DFT results

## alpha-MgPd3 (I4/mmm)
r²SCAN results
atomic volume: 15.2 Å³/atom